- loss of one F atom from adsorbed POF3 to the Ir(111) surface, leaving PF2O* and F*: harmonic transition-state theory on optB88-vdW//rev-vdW-DF2 (remark: the same calculation in rev-vdW-DF2 missed its lab check on barriers) log10 of the forward rate constant in s⁻¹ at 200 °C 9.1, log10 of the forward rate constant in s⁻¹ at 300 °C 9.8, log10 of the forward rate constant in s⁻¹ at 400 °C 10.2, 300 °C reverse rate constant per site at unit coverages, log10(k/s⁻¹) 3.5, log10 of the reaction probability per gas-surface collision at 300 °C -3.8
- *SiI2OCH(CH3)2 → *SiIOCH(CH3)2 + *I on C54-TiSi2(111) (Si-terminated): harmonic transition-state theory on RPBE//rev-vdW-DF2 log10 of the forward rate constant in s⁻¹ at 200 °C 13.0, log10 of the forward rate constant in s⁻¹ at 300 °C 13.1, log10 of the forward rate constant in s⁻¹ at 400 °C 13.1, 300 °C reverse rate constant per site at unit coverages, log10(k/s⁻¹) 10.4
- SiF2I* → SiFI* + F* on the Si-terminated TaSi2(10-12) surface: harmonic transition-state theory on RPBE//rev-vdW-DF2 log10 of the forward rate constant in s⁻¹ at 200 °C 6.2, log10 of the forward rate constant in s⁻¹ at 300 °C 7.3, log10 of the forward rate constant in s⁻¹ at 400 °C 8.1, 300 °C reverse rate constant per site at unit coverages, log10(k/s⁻¹) 10.5
- loss of one Cl atom from adsorbed Al(CH3)3Cl to the Rh(211) surface, leaving Al(CH3)3* and Cl*: harmonic transition-state theory on rev-vdW-DF2 (remark: this method missed its lab check on barriers; a pose with a barely broken bond is lower; the saddle is mainly another motion than the bond's breaking; further bonds break past the saddle) log10 of the forward rate constant in s⁻¹ at 200 °C 10.9, log10 of the forward rate constant in s⁻¹ at 300 °C 11.3, log10 of the forward rate constant in s⁻¹ at 400 °C 11.5
- c-[CH(O)CHCHCHCH]* → CHCHCHCHCHO* on Ni(111): harmonic transition-state theory on rev-vdW-DF2 (remark: this method missed its lab check on barriers) log10 of the forward rate constant in s⁻¹ at 200 °C 8.2, log10 of the forward rate constant in s⁻¹ at 300 °C 9.1, log10 of the forward rate constant in s⁻¹ at 400 °C 9.8, log10 of the reverse rate coefficient in s⁻¹ at 300 °C 6.1
- O2* cracking to 2 atomic O* on a CoSi(100) slab with an Co/Si mixed termination: harmonic transition-state theory on r2SCAN+rVV10//rev-vdW-DF2 (remark: the same calculation in rev-vdW-DF2 missed its lab check on barriers; it probably has a faster way to split; the slab's lower magnetic state isn't used) log10 of the forward rate constant in s⁻¹ at 200 °C 10.9, log10 of the forward rate constant in s⁻¹ at 300 °C 11.3, log10 of the forward rate constant in s⁻¹ at 400 °C 11.6, 300 °C reverse rate constant per site at unit coverages, log10(k/s⁻¹) -19.7, log10 of the reaction probability per gas-surface collision at 300 °C 0.0
- the reaction Al(CH3)2BrCl* → Al(CH3)BrCl* + CH3* on Al-terminated γ-TiAl(110): harmonic transition-state theory on RPBE//rev-vdW-DF2 (remark: a lower path, on which other bonds change too, may exist) log10 of the forward rate constant in s⁻¹ at 200 °C 1.9, log10 of the forward rate constant in s⁻¹ at 300 °C 3.8, log10 of the forward rate constant in s⁻¹ at 400 °C 5.1, 300 °C reverse rate constant per site at unit coverages, log10(k/s⁻¹) 2.5
- transformation of surface-bound Ti(NH3)Br2 into surface-bound Ti(HBr)(NH2)Br on the nitrogen/titanium-terminated (100) face of TiN: harmonic transition-state theory on optB88-vdW//rev-vdW-DF2 (remark: the same calculation in rev-vdW-DF2 missed its lab check on barriers) log10 of the forward rate constant in s⁻¹ at 200 °C -3.2, log10 of the forward rate constant in s⁻¹ at 300 °C -0.3, log10 of the forward rate constant in s⁻¹ at 400 °C 1.7, log10 of the reverse rate coefficient in s⁻¹ at 300 °C 10.5
- loss of one O atom from adsorbed OSiO to the Ru(10-15) surface, leaving SiO* and O*: harmonic transition-state theory on RPBE//rev-vdW-DF2 log10 of the forward rate constant in s⁻¹ at 200 °C 2.5, log10 of the forward rate constant in s⁻¹ at 300 °C 4.3, log10 of the forward rate constant in s⁻¹ at 400 °C 5.6, 300 °C reverse rate constant per site at unit coverages, log10(k/s⁻¹) 1.7
- loss of one N atom from adsorbed NH2N to the W(110) surface, leaving NH2* and N*: harmonic transition-state theory on rev-vdW-DF2 (remark: this method missed its lab check on barriers) log10 of the forward rate constant in s⁻¹ at 200 °C 9.2, log10 of the forward rate constant in s⁻¹ at 300 °C 9.9, log10 of the forward rate constant in s⁻¹ at 400 °C 10.5, 300 °C reverse rate constant per site at unit coverages, log10(k/s⁻¹) -8.1
- elementary step *N(CH3)2 + *HCOOH → *HN(CH3)2 + *HCOO on the Mo(321) surface: harmonic transition-state theory on rev-vdW-DF2 (remark: this method missed its lab check on barriers) log10 k_fwd (s⁻¹ per site, unit coverages) at 200 °C 2.9, log10 k_fwd (s⁻¹ per site, unit coverages) at 300 °C 4.5, log10 k_fwd (s⁻¹ per site, unit coverages) at 400 °C 5.6, 300 °C reverse rate constant per site at unit coverages, log10(k/s⁻¹) 2.6
- reaction Ni(iPr-dad)* → Ni(CH3CH(CH2)NCHCHNCH(CH3)CH3)* + H* on Ni-terminated δ-Ni2Si(100) (axes b < a < c), iPr-dad: 1,4-diisopropyl-1,4-diazabutadiene: harmonic transition-state theory on rev-vdW-DF2 (remark: this method missed its lab check on barriers) log10 of the forward rate constant in s⁻¹ at 200 °C 1.5, log10 of the forward rate constant in s⁻¹ at 300 °C 3.4, log10 of the forward rate constant in s⁻¹ at 400 °C 4.8, 300 °C reverse rate constant per site at unit coverages, log10(k/s⁻¹) 9.0
- surface reaction IrCl(CO)3(ads) + H(ads) → Ir(CO)3(ads) + HCl(ads) on Si-terminated IrSi(011) (lattice parameters b < a < c): harmonic transition-state theory on optB88-vdW//rev-vdW-DF2 (remark: the same calculation in rev-vdW-DF2 missed its lab check on barriers; the barrier may be too low, as DFT didn't follow the whole path; a much lower path may exist) log10 k_fwd (s⁻¹ per site, unit coverages) at 200 °C 0.2, log10 k_fwd (s⁻¹ per site, unit coverages) at 300 °C 2.6, log10 k_fwd (s⁻¹ per site, unit coverages) at 400 °C 4.2, 300 °C reverse rate constant per site at unit coverages, log10(k/s⁻¹) 7.9
- SiClF* → SiCl* + F* on the Si-terminated Mo5Si3(110) surface: harmonic transition-state theory on r2SCAN+rVV10//rev-vdW-DF2 (remark: the same calculation in rev-vdW-DF2 missed its lab check on barriers) log10 of the forward rate constant in s⁻¹ at 200 °C 2.4, log10 of the forward rate constant in s⁻¹ at 300 °C 4.2, log10 of the forward rate constant in s⁻¹ at 400 °C 5.4, 300 °C reverse rate constant per site at unit coverages, log10(k/s⁻¹) 7.4
- *CH2CH → *C2H2 + *H on the Al/Co-terminated CoAl(110) facet: harmonic transition-state theory on optB88-vdW//rev-vdW-DF2 (remark: the same calculation in rev-vdW-DF2 missed its lab check on barriers) log10 of the forward rate constant in s⁻¹ at 200 °C 8.6, log10 of the forward rate constant in s⁻¹ at 300 °C 9.4, log10 of the forward rate constant in s⁻¹ at 400 °C 10.0, 300 °C reverse rate constant per site at unit coverages, log10(k/s⁻¹) 2.0
- Mo(NH3)(CO)(ad) → Mo(NH2)(CO)(ad) + H(ad) on β-Mo2N(001) (Mo/N-terminated): harmonic transition-state theory on optB88-vdW//rev-vdW-DF2 (remark: the same calculation in rev-vdW-DF2 missed its lab check on barriers) log10 of the forward rate constant in s⁻¹ at 200 °C 2.6, log10 of the forward rate constant in s⁻¹ at 300 °C 4.2, log10 of the forward rate constant in s⁻¹ at 400 °C 5.3, 300 °C reverse rate constant per site at unit coverages, log10(k/s⁻¹) -2.9